| formula | system | functional | remark | core-level C 1s binding-energy shift (relative to C bonded to 3 H and C in gaseous BuOH) [eV] | initial-state part of the C 1s shift (relative to C bonded to 3 H and C in gaseous BuOH) [eV] | final-state (screening) part of the C 1s shift (relative to C bonded to 3 H and C in gaseous BuOH) [eV] |
|---|---|---|---|---|---|---|
| α-cristobalite SiO2(101) surface with 2.4 OSi(CH3)3 and 2.4 OH groups per nm² | C atom (in a molecule with no bond to the surface; bonded to 3 H and C) of intact adsorbed BuOH, adsorbed at an areal density of 0.61/nm² | r2SCAN ΔSCF on r2SCAN+rVV10 geometries | not checked against measurements; one of several forms of this termination | -0.76 | 0.00 | -0.76 |